{"compound": "Zn(C₂H₃N₃)(H₂O)₅²⁺ (aq)", "system": "octahedral, singlet, ligand bound by 1 ring N, protonated at ring N; ligand, in any protonation state: 1,2,3-triazole", "method": "B3LYP-D4/C-PCM with no outer waters", "bond length from Zn to the ligand's ring N [Å]": 2.101, "shortest bond length from Zn to water [Å]": 2.136, "longest bond length from Zn to water [Å]": 2.157}
{"compound": "[Zn(C₂H₂N₃)(H₂O)₅]⁺ cation in water", "system": "octahedral, singlet, ligand bound by 1 ring N; ligand, in any protonation state: 1,2,4-triazole", "method": "B3LYP-D4/C-PCM with no outer waters", "bond length from Zn to the ligand's ring N [Å]": 2.038, "shortest bond length from Zn to water [Å]": 2.144, "longest bond length from Zn to water [Å]": 2.195}